Fe5Ni [P-1]
functional: HSE06
volume: 12.1 Å³/atom